r2SCAN+rVV10 gives monoclinic Rb$_2$AsS$_3$ [C2/m] a ΔE$_f$ of -0.93 eV per atom.

r2SCAN gives hexagonal Nb$_5$N$_6$ [P6$_3$/mcm] a G of 166 GPa and a tensile modulus of 419 GPa.

r2SCAN predicts that rhombohedral BaTiO3 [R3m] has a calculated density of 5.94 g/cm³, an E$_{hull}$ (compound itself excluded from the hull) of -41 meV/atom and a cohesive energy of 6.46 eV per atom. In experiments on BaTiO3 (P4mm), the density is 6.017 g/cm³.

HSE06 gives CuZn2InSe4 [I-42m] a computed min. direct gap of 1.48 eV.

G0W0@r2SCAN gives monoclinic Li$_3$BiO$_4$ [P2/c] a computed minimum direct gap minus fundamental gap from G0W0, excluding exciton binding of 0.14 eV.

r2SCAN gives hexagonal Gd$_6$NiTe$_2$ [P-62m] a magnetization M of 5.30 Bohr magnetons per atom.

r2SCAN predicts that trigonal Sr$_3$MgTa$_2$O$_9$ [P-3m1] has a calculated density of 6.84 g/cm³, an E$_{hull}$ (compound itself excluded from the hull) of 10 meV/atom and a cohesive energy of 6.55 eV per atom.

HSE06 gives CdAlSbTe [R3m] a computed min. direct gap of 1.70 eV and a computed band gap in the presence of spin-orbit coupling of 1.44 eV.

r2SCAN predicts that antifluorite Li$_2$Te has a compression modulus of 27 GPa.

r2SCAN predicts that the (110) surface of LaPtSi2 [Cmcm] has a surface formation energy of 1.33 J/m2.

r2SCAN predicts that the spinel CdMn$_2$O$_4$ (001) surface has a surface formation energy of 0.92 J/m2.

r2SCAN predicts that the Dy1 Pd15 Sn4(1 1 5) surface [P4/mmm] has a surface formation energy of 1.32 J/m2.

r2SCAN gives cubic Ce$_6$Mg$_{23}$Si [Fm-3m] (remark: the magnetic order is undecided) a magnetization M of 0.26 Bohr magnetons per atom.

HSE06 gives zincblende ZnTe a computed min. direct gap of 2.32 eV. Experiment gives it a band gap of 2.26 eV (298 K).

r2SCAN gives orthorhombic K$_2$ZnO$_2$ [Ibam] a calculated density of 3.49 g/cm³, an E$_{hull}$ (compound itself excluded from the hull) of -18 meV/atom and a cohesive energy of 3.25 eV per atom. Experimentally, it has a density of 3.36 g/cm³ (orthorhombic).

r2SCAN gives monoclinic Fe$_3$Al$_8$ [C2/c] an atomic volume of 13.6 Å³ per atom.

r2SCAN gives Mn5FeCo6 [Cmmm] a maximum local magnetic moment of 3.07 μB, a μ_0M_s of 2.14 T, an unsigned degree of spin polarisation at E$_F$ of 83 % and a lowest energy among non-FM spin configurations, referenced to FM of 26 meV per magnetic atom.

HSE06 gives Cu2CdSiTe2Se2 [C2] a computed band gap E$_g$ of 1.32 eV.

r2SCAN+rVV10 gives the (001) surface of Li4P2O8·4H2O [P21/c] a surface formation energy of 0.64 J/m2.

r2SCAN gives hexagonal AgCd$_3$ [P-6m2] an atomic volume of 20.1 Å³ per atom.

r2SCAN+U predicts that TmFeO3 [Pnma] (remark: 4f levels left out) has a computed min. direct gap of 2.71 eV.

the RPA on the bulk modulus (on r2SCAN's orbitals) gives tetragonal Hf$_2$ZrSi$_2$ [P4/mbm] a B$_{RPA}$ of 145.6 GPa.

r2SCAN+rVV10 gives Ru2BeGe [Fm-3m] a computed band gap E$_g$ of 0.00 eV.

r2SCAN predicts that orthorhombic ZrCoGe [Pnma] has a calculated density of 7.90 g/cm³, an E$_{hull}$ (compound itself excluded from the hull) of -54 meV/atom, a cohesive energy of 5.44 eV per atom and a Fermi-level density of states of 0.64 per eV per atom.

derived from r2SCAN and from the RPA on formation and cohesion (on r2SCAN's orbitals) predicts that TaNb5C6 [C2/m] has an absolute deviation of the functional's formation energy E$_f$ from the RPA value of 0.033 eV per atom.

r2SCAN gives tetragonal Li$_2$CdGeSe$_4$ [I-4] a ΔE$_f$ of -0.89 eV per atom.

r2SCAN gives SrBr2 [Pnma] a G of 10 GPa and a tensile modulus of 26 GPa.

r2SCAN+rVV10 gives Ti3Zn2Ga [Cmmm] (remark: the crystal is unstable) a −ΔE$_{rxn}$ for F$_2$ uptake of 10.17 eV per molecule.

HSE06 gives GdGaO3 [Pnma] a computed band gap E$_g$ of 5.72 eV.

r2SCAN+rVV10 predicts that Ag2MgSiTe4 [I-42m] has a G of 14 GPa and a tensile modulus of 37 GPa.

r2SCAN gives YNb2O5N [P1] a compression modulus of 153 GPa.

rev-vdW-DF2 predicts that tetragonal LaSnBi [P4/nmm] has a magnetization M of 0.00 Bohr magnetons per atom.